## Ba6O5F [C2/m]
HSEsol results
electronic density of states near the Fermi level (within about 0.4 eV): 0.161 states/eV per atom

## Nb2MnSi2 [P4/mbm], (100) face, 12.6 Å film
HSE06 results
remark: not the ground state
vacuum work function: 3.80 eV

## HfPd9Zn2 [P4/mmm], Ag at the Pd position (site 2 of 4), 1 in 36
r2SCAN results
cell length a: 3.936 Å
unit cell dimension c: 11.65 Å
doped-site bond distance d_avg, averaged over the 12 nearest neighbours: 2.769 Å
relative change in volume per atom: 0.323 %

## Co3Si [Cmcm], (010) surface, 7.3 Å film
r2SCAN results
magnetization M: 1.02 μB per atom

## TiPd4Au3 [C2/m], Cu substituting for Au (next to 4 Au and 8 Pd), 1 in 12
PBEsol results
substitution energy E_sub: 0.12 eV

## Rb2KTcO4 [I-4], (100) face, 12.7 Å film
HSE06 results
calculated bandgap: 1.78 eV

## monoclinic strontium orthosilicate, Cd at the Si position, 1 in 4
PBEsol results
remark: doubtful: two programs disagree under PBEsol
calculated widest DOS gap near the Fermi level E_F: 2.833 eV
calculated energy gap between occupied and unoccupied states: 0.200 eV

## Mn4SnO8 [C2/m], neutral O vacancy (site 2 of 3), 26-atom cell, from the pure elements
LAK results
remark: not the ground state; doubtful: it includes the strain energy of another functional's geometry
formation enthalpy: 3.87 eV

## Y2TeS [R3m], (11-20) face, 7.9 Å film
PBEsol results
surface energy γ: 1.11 J m⁻²

## EuCl2 [Pnma], neutral Cl vacancy (12-fold site), 24-atom cell
PBEsol results
net spin magnetic moment per cell: 57 μB
largest atomic spin magnetic moment: 6.939 μB

## Pt5Zn [P4/mmm], (101) face, 10.7 Å film
r2SCAN results
remark: doubtful
electronic density of states near the Fermi level (within about 0.2 eV): 1.062 states/eV per atom

## MgZn7O8 [R3m], Ga at the Zn position (site 1 of 7), 1 in 21
PBEsol results
remark: doubtful
calculated widest DOS gap near the Fermi level E_F: 0.358 eV

## Ge11C [C2], (100) face, 12.2 Å film
HSE06 results
calculated bandgap: 0.00 eV

## CaMg8Rh4 [C2/m], neutral Mg vacancy (next to 1 Ca, 5 Mg and 4 Rh), 26-atom cell
PBEsol results
electronic density of states near the Fermi level (within about 0.4 eV): 0.528 states/eV per atom

## RhCo4Ga5 [P4/mmm], (110) face, 6.1 Å film
LDA results
electronic density of states near the Fermi level (within about 0.2 eV): 0.852 states/eV per atom
largest atomic spin magnetic moment: 0.019 μB

## Zr2AuAl3 [R-3m]
LDA results
electronic density of states near the Fermi level (within about 0.4 eV): 0.726 states/eV per atom